First-principles data

Hf2Nb2Rh (I4/mmm) / DFT (r2SCAN) / Drude plasma energy ħΩ_p: 4.88 eV / rms electron group velocity at EF: 4.26 ×10⁵ m/s / interconnect figure of merit ρλ: 9.20 ×10⁻¹⁶ Ω m² / minimum plasma frequency: 3.06 eV / maximum plasma energy ħω_p: 5.57 eV / ρλ product along the best axis: 7.09 ×10⁻¹⁶ Ω m²
Tl2SrFe3F12 (C2/m) / r2SCAN+U / net magnetization: 0.2 μ_B/atom
Cs2MgZn2S4 (C2/m) / r2SCAN+rVV10 / distance to the convex hull: 30 meV atom⁻¹ / crystal binding energy relative to isolated atoms: 3.43 eV/atom / density: 4.13 g/cm^3
ordered In0.5Ga0.5O (R-3m) / DFT (r2SCAN) / magnitude of CQ(Ga): 12.7 MHz / Ga NQR frequency ν_NQR (highest line): 6.37 MHz / oxygen electric field gradient (Vzz): 0.78 ×10²¹ V/m² / ηQ(O): 0.00 / magnitude of CQ(O): 0.483 MHz / O NQR frequency ν_NQR (highest line): 0.145 MHz
Eu2LuNbO6 (P21/c) / DFT (r2SCAN) / calculated band gap: 0.3 eV
Zr2VFe5B2 (P4/mbm) / DFT (r2SCAN) / zirconium 4d density of states at the Fermi energy per eV per zirconium atom: 0.35 / vanadium 3d density of states at the Fermi energy per eV per vanadium atom: 0.56 / iron 3d density of states at the Fermi energy per eV per iron atom: 1.06 / boron 2p density of states at the Fermi energy per eV per boron atom: 0.15
Ti2MnCo (Fm-3m) / DFT (r2SCAN) / real part of the dielectric constant at a wavelength of 633 nm: 14 / imaginary relative permittivity (2nk) at 633 nm: 31
Ta2MnCo (Fm-3m) / DFT (r2SCAN) / ⟨V_Bader⟩(Ta): 14.6 Å^3 / ⟨V_Bader⟩(Mn): 14.3 Å^3 / ⟨V_Bader⟩(Co): 13.6 Å^3
C9H9NO3S (P-1) / r2SCAN+rVV10 / elastic stiffness constant C11: 13.8 GPa / elastic stiffness constant C12: 11.6 GPa / elastic stiffness constant C13: 9.4 GPa / elastic stiffness constant C22: 28.0 GPa / elastic stiffness constant C23: 12.0 GPa / elastic stiffness constant C33: 30.6 GPa
ordered Ge0.4375Si0.5625 (P1) / DFT (r2SCAN) / bulk elastic modulus: 86 GPa
Ag4HfTe4 (I-42m) / r2SCAN+rVV10 / bulk elastic modulus: 43 GPa
Rb3NpPu2S6 (C2/m) / r2SCAN+rVV10 / hole mass along the a-axis: 1.1 m0 / m*h,b: 1.7 m0 / out-of-plane hole effective mass (⊥ ab): 43 m0